Q: What does DFT (r2SCAN) give for the Ti<sub>2</sub>Pd<sub>2</sub>In(100) surface (P4/mbm, tetragonal) (14.7 Å thick)?
A: The surface energy σ is 1.86 J/m².

Task: estimate the DFT (LDA) result for the V<sub>4</sub>NiGa(100) surface (Cmmm, orthorhombic) (9.8 Å thick) (remark: doubtful: it includes the strain energy of another functional's geometry).
Answer: surface energy σ 2.71 J/m²

Q: What does r2SCAN+SOC give for the Li<sub>3</sub>Ba<sub>2</sub>NbN<sub>4</sub>(001) surface (C2/c, monoclinic) (14.3 Å thick) (remark: doubtful: it includes the strain energy of another functional's geometry)?
A: The surface energy σ is 0.93 J/m².

Q: What does DFT-PBEsol give for the (100) surface of HfO2 (Pmn21) (5.1 Å film)?
A: The surface energy σ is 2.05 J/m².

Q: What does MACE-MPA-0 (machine-learned potential) give for the ScGaO<sub>3</sub>(001) surface (C2/c, monoclinic) (10.6 Å thick)?
A: The surface energy σ is 1.23 J/m².

Task: estimate the DFT (r2SCAN) result for the ZrNb<sub>2</sub>C<sub>2</sub>(100) surface (Immm, orthorhombic) (9.7 Å thick).
Answer: surface energy σ 3.22 J/m²

Q: What does hybrid DFT (HSE06) give for the Sc<sub>2</sub>Zr<sub>3</sub>Zn<sub>2</sub>(11-20) surface (R3m, rhombohedral) (4.8 Å thick) (remark: doubtful: it includes the strain energy of another functional's geometry)?
A: The surface energy σ is 1.50 J/m².

Q: What does DFT-PBEsol give for the (001) surface of SrCaAg3 (Cmcm) (9.3 Å film)?
A: The surface energy σ is 0.79 J/m².

Task: estimate the DFT (LDA) result for the Ga<sub>3</sub>NP<sub>2</sub>(010) surface (Imm2, orthorhombic) (10.9 Å thick) (remark: doubtful: it includes the strain energy of another functional's geometry).
Answer: surface energy σ 1.02 J/m²

Task: estimate the hybrid DFT (HSE06) result for the Nb(111) surface (Fd-3m, cubic) (6.6 Å thick) (remark: doubtful: it includes the strain energy of another functional's geometry).
Answer: surface energy σ 2.62 J/m²
When Nb (Im-3m) is measured, the mean surface energy is 2.1 J/m² (high temperature, near melting point).

Q: What does hybrid DFT (HSE06) give for the Nb<sub>3</sub>W<sub>2</sub>Mo<sub>4</sub>(10-10) surface (P-3m1, trigonal) (7.8 Å thick) (remark: doubtful: it includes the strain energy of another functional's geometry)?
A: The surface energy σ is 3.43 J/m².

Task: estimate the DFT (r2SCAN) result for the Sc<sub>6</sub>CN<sub>2</sub>(100) surface (C2/m, monoclinic) (13.7 Å thick).
Answer: surface energy σ 1.28 J/m²

Q: What does DFT-PBEsol give for the Al<sub>5</sub>NAs<sub>4</sub>(010) surface (Cm, monoclinic) (3.8 Å thick)?
A: The surface energy σ is 0.59 J/m².

Q: What does hybrid DFT (HSE06) give for the La<sub>2</sub>RuFeSi<sub>4</sub>(010) surface (Amm2, orthorhombic) (8.4 Å thick) (remark: doubtful: it includes the strain energy of another functional's geometry)?
A: The surface energy σ is 1.40 J/m².

Task: estimate the SevenNet-l3i5 (machine-learned potential) result for the full-Heusler TiMn<sub>2</sub>Ge(110) surface (Fm-3m, cubic) (6.1 Å thick).
Answer: surface energy σ 1.68 J/m²

Q: What does hybrid DFT (HSE06) give for the (010) surface of CaMg5Sn6 (C2/m) (14.3 Å film) (remark: doubtful: it includes the strain energy of another functional's geometry)?
A: The surface energy σ is 0.52 J/m².

Q: What does PET-OMat-S (machine-learned potential) give for the FeNi<sub>5</sub>(110) surface (Pmmm, orthorhombic) (4.0 Å thick)?
A: The surface energy σ is 2.01 J/m².

Task: estimate the MACE-MPA-0 (machine-learned potential) result for the RuCo<sub>2</sub>PtAl<sub>4</sub>(11-20) surface (R-3m, rhombohedral) (6.2 Å thick).
Answer: surface energy σ 1.78 J/m²

Task: estimate the DFT-PBEsol result for the CdZrF<sub>6</sub>(001) surface (Fm-3m, cubic) (16.9 Å thick).
Answer: surface energy σ 0.27 J/m²

Task: estimate the DFT-PBEsol result for the (110) surface of Y4AuAl3 (P4/mmm) (10.1 Å film).
Answer: surface energy σ 1.18 J/m²

Q: What does DFT-PBEsol give for the Ru<sub>2</sub>RhAl<sub>3</sub>(10-10) surface (P-3m1, trigonal) (14.6 Å thick)?
A: The surface energy σ is 2.92 J/m².

Q: What does DFT (LDA) give for the (100) surface of Zr3GaO (Cmcm) (6.9 Å film) (remark: doubtful: it includes the strain energy of another functional's geometry)?
A: The surface energy σ is 2.10 J/m².

Q: What does DFT (r2SCAN) give for the BaRu<sub>2</sub>BP(100) surface (I4mm, tetragonal) (4.0 Å thick)?
A: The surface energy σ is 1.67 J/m².

Task: estimate the optPBE-vdW result for InGaAl3P5(100) (Imm2) (7.8 Å film) (remark: doubtful: it includes the strain energy of another functional's geometry).
Answer: surface energy σ 0.94 J/m²

Task: estimate the DFT (r2SCAN) result for the Mg<sub>2</sub>La<sub>2</sub>Sb<sub>2</sub>N(100) surface (I4/mmm, tetragonal) (9.1 Å thick).
Answer: surface energy σ 0.95 J/m²

Task: estimate the optB88-vdW result for the La<sub>4</sub>YIn<sub>5</sub>(110) surface (P4/mmm, tetragonal) (5.4 Å thick) (remark: doubtful: it includes the strain energy of another functional's geometry).
Answer: surface energy σ 0.89 J/m²

Q: What does SG4 give for the Nb<sub>2</sub>IrCo<sub>3</sub>(10-10) surface (P6<sub>3</sub>/mmc, hexagonal) (8.2 Å thick) (remark: doubtful: it includes the strain energy of another functional's geometry)?
A: The surface energy σ is 2.87 J/m².

Q: What does MACE-MPA-0 (machine-learned potential) give for the NiBiTe(110) surface (Pmn2<sub>1</sub>, orthorhombic) (12.7 Å thick)?
A: The surface energy σ is 0.44 J/m².

Q: What does DFT (r2SCAN) give for the (100) surface of Pd4Au2Cu5 (C2/m) (12.8 Å film)?
A: The surface energy σ is 1.68 J/m².

Task: estimate the MACE-MPA-0 (machine-learned potential) result for the Mg<sub>4</sub>Pt<sub>2</sub>Ga<sub>3</sub>(100) surface (C2/m, monoclinic) (13.6 Å thick).
Answer: surface energy σ 0.78 J/m²

Q: What does hybrid DFT (HSE06) give for the (10-11) surface of Ta2NbIn2Se6 (R32) (10.1 Å film) (remark: doubtful: it includes the strain energy of another functional's geometry)?
A: The surface energy σ is 0.87 J/m².

Q: What does r2SCAN+SOC give for the Nb<sub>4</sub>W<sub>3</sub>(0001) surface (R-3m, rhombohedral) (13.0 Å thick)?
A: The surface energy σ is 3.34 J/m².